First-principles data

[r²SCAN] O vacancy with added F near the amorphous La2O3/amorphous SiO2 interface, 1.8 angstroms inside the La2O3 (amorphous) from interface 1 (remark: one site in one model; a metastable level in HSE06; includes a wider rearrangement of the stack; involves a charge at which the stack's own anions bond to each other; an unsure charge correction; the same calculation in HSE06 missed its lab check): (+3/+2) charge transition level above the VBM of amorphous La2O3 = 1.07 eV